gaseous TiCl(NH2)2 (name: diamidochlorotitanium) was studied in ωB97M-V//ωB97X-D3(BJ), where its Ti 3d share of the orbital emptied by vertical ionization equals 79 %, its Ti 4s share of the orbital emptied by vertical ionization equals 13 %, its share of the orbital emptied by vertical ionization that lies outside the free atoms' occupied shells equals 5 % and its root-mean-square radius of the orbital emptied by vertical ionization equals 1.2 Å.